Simulation summary

crystal; space group; system; functional; remark; result
KNa2AsI6; #146; K_{Na} (q = 0) (site 2 of 2), 40 atoms per supercell; DFT-HSE06; -; "calculated width of the largest electronic gap close to E_F 3.360 eV; calculated HOMO-LUMO energy gap ΔE_HL 3.360 eV"
(101) Sr5Mg4Zn surface; #123; slab thickness = 15.9 Å; MACE-MPA-0 (machine-learned potential); -; surface formation energy 0.49 J m-2
(10-10) CaPt2In surface; #194; slab thickness = 7.9 Å; DFT-r2SCAN; -; surface formation energy 1.30 J m-2
MoCoNi; P3m1; (11-20) surface, 6.5 Å film; vdW-DF-cx; -; magnetization M 0.31 μ_B/atom
Mo3WRu10Cu2; #44; -; DFT-PBEsol; -; compression modulus 311 GPa
ScCu4Al; F-43m; Sn substituting for Al, 1 in 4; r2SCAN+D3(BJ)-ATM; -; ΔE_sub 0.23 eV
In4Al3P6As; #160; P_{In} (q = 0) (site 2 of 4), 42-atom cell, μ_i = μ_i(pure element); DFT-PBEsol; -; energy of formation 2.10 eV
(11-20) HfAuIn surface; #187; slab thickness = 4.7 Å; r2SCAN+rVV10; doubtful; density of electronic states g(E) within roughly 0.2 eV on either side of the Fermi level 0.912 states/eV per atom
(110) Sr3In4Ge2 surface; #12; slab thickness = 12.9 Å; DFT-r2SCAN; -; E_vac − E_F 3.51 eV
Pt2Se3Te; #12; Sb_{Pt} (next to 5 Se and 1 Te), 1 in every 12 substituted; DFT-r2SCAN; doubtful: it includes the strain energy of another functional's geometry; ΔE_sub 0.94 eV
Sc8As3PSe4; #166; Cl_{Se} (site 1 of 2), 1 in every 8 substituted; MS-PBEl; doubtful: it includes the strain energy of another functional's geometry; ΔE_sub 0.84 eV
Ca2Pd4SnGe3; C222; Ga substituting for Ge (4-fold site), 1 in 9; DFT-HSE06; -; density of electronic states g(E) within roughly 0.4 eV on either side of the Fermi level 0.364 states/eV per atom
(001) Rb2K2OBr2 surface; #139; slab thickness = 8.6 Å; DFT-r2SCAN; -; ionization potential (IP) 2.52 eV
SrPtSb2; #63; -; DFT-r2SCAN; -; "crystal density 8.090 g/cm³; average nearest-neighbor distance ⟨d_NN⟩ 2.854 Å; cell length a 4.722 Å; lattice parameter b 18.16 Å; unit-cell parameter c 5.039 Å; mean separation ⟨d⟩ between antimony and its 3 closest neighbors 2.760 Å"
CdMn2Br6; P-31m; -; r2SCAN+rVV10; -; atomic volume 27.3 A^3/atom
Ti2GaC MAX phase; #194; Pt_{Ga}, 1 in every 8 substituted; DFT (LDA); doubtful: it includes the strain energy of another functional's geometry; ΔE_sub 0.28 eV